Computed values

With DD-PBE0 on HSE06 geometries, we obtain for Ga_{Si}–Feᵢ in diamond cubic Si in Fd3̄m (charge +1, spin 2, about Cs symmetry, nucleus: Si with 3 Si at 2.35 to 2.40 Å, 1 Ga at 2.49 Å and 1 Fe at 2.62 Å, 2.62 Å from the atom with the most spin, mean of 2 alike) a net spin on the atom (in its Voronoi cell) of 0.093 electrons.